First-principles data

AuBe5-type UNi5, under biaxial strain of +3% in the (111) plane by PET-OMat-S (machine-learned potential) => lowest zone-centre optic mode frequency (negative when imaginary) 58.38 cm-1
Ni5GaP (P4/mmm, no. 123), fixed Pd5GaP cell by HSE => theoretical energy band gap 0.00 eV
MoW3S7Te (P3m1) by rev-vdW-DF2 => m_e* 0.46 m_e
Al2Se3S2 (Cm) by GGA-PBEsol => atomic volume 22.3 A^3/atom
FeCo2Rh (Pnma) by GGA-PBEsol => magnetic moment per atom 1.48 μB per atom
orthorhombic ZnSiN2 (Pna21, no. 33) by GLLB-SC => m_e* 0.34 m_e
BaAl2TiO6 (R-3) by GGA-PBEsol => index of refraction at 193 nm 2.343, imaginary part of the refractive index at 193 nm 0.687, orientationally averaged refractive index in the long-wavelength limit 1.928, refractive index difference n_e − n_o -0.144
Cd4HgTe2Se3 (Cm), -1.5% biaxial strain in the (100) plane by Stillinger-Weber (force field) => strain energy 3.902 meV atom⁻¹, direction-averaged in-plane stress σ_ip (positive for tension) -1.396 GPa
EuCd2 (Imma, no. 74) by PBEsol+SOC => DOS within ~0.4 eV of E_F 1.914 states/eV per atom, highest spin magnetic moment among all atomic sites 6.536 Bohr magnetons, magnitude of the largest atomic orbital magnetic moment 0.349 Bohr magnetons
CdGe2O5 (P-1) by r²SCAN => m_e* 0.26 m_e
Sc3Te4 (I-43d) by DFT-LDA => DOS within ~0.4 eV of E_F 0.813 states/eV per atom
ScSiGe (Cmcm, no. 63) by r²SCAN => mass density 4.585 g/cc, average nearest-neighbor distance 2.721 angstrom, cell parameter a 3.719 angstrom, length of lattice vector b 10.26 angstrom, lattice parameter c 5.529 angstrom, mean Si-site bond distance (CN = 12) 2.911 angstrom
ordered HfIn0.8Al0.2 (P4/mmm, no. 123) by r²SCAN+SOC => DOS within ~0.2 eV of E_F 0.614 states/eV per atom
ordered Mg0.125Hg0.875S0.5Se0.5 (P3m1, no. 156), under biaxial strain of -1.2% in the (11-20) plane by HSE => theoretical energy band gap 0.20 eV
SmB5C (P4mm, no. 99), under biaxial strain of -0.5% in the (001) plane by GGA-PBEsol => atomic volume 9.4 A^3/atom
MnCo2Tl3 (P4/mmm, no. 123) by r²SCAN => formation enthalpy 0.58 eV atom⁻¹